DFT results

Formula, Method, Remark, log₁₀ of the upper-bound high-pressure-limit rate coefficient in s⁻¹ at 200 °C, log₁₀ of the upper-bound high-pressure-limit rate coefficient in s⁻¹ at 300 °C, log₁₀ of the upper-bound high-pressure-limit rate coefficient in s⁻¹ at 400 °C
the gas-phase reaction Ga(NHtBu)3 → Ga(NHtBu)2 + NHtBu, a collision-limit estimate on PBE0-D3(BJ), not checked against measurements, -15.2, -8.9, -4.4